DFT results

At the HSE06 level, vanadium at the Ga position in ZB gallium arsenide (net spin 2 μB at charge 0 and 3 μB at charge -1) (remark: such energies were too low in their lab check) shows an E_abs for electron photoemission to the conduction band from q = -1 (vertical) of 0.35 eV, a vertical PL energy, valence band hole captured by the defect at q = -1 of 1.00 eV and a vertical photoionization energy for hole emission from charge state 0 of 1.34 eV.